Calculated properties

rev-vdW-DF2 predicts that tetragonal TiPbO3 in P4mm has a cell length a of 3.901 Å, a c of 4.206 Å, a crystal density of 7.861 g cm⁻³ and an average nearest-neighbor distance of 2.013 Å. Experiment gives it a = 3.897, c = 4.144 Å (tetragonal) and a density of 7.94 g/cm³ (tetragonal, calculated from crystal structure).
DFT-PBE gives InAg2 in Pmm2 (+2.4% biaxial strain in the (100) plane) a cell length a of 3.053 Å, a lattice constant b of 4.925 Å, a c of 16.50 Å, a crystal density of 8.850 g cm⁻³, an average nearest-neighbor distance of 2.979 Å and a shortest bond length from In to its first coordination sphere of 2.991 Å.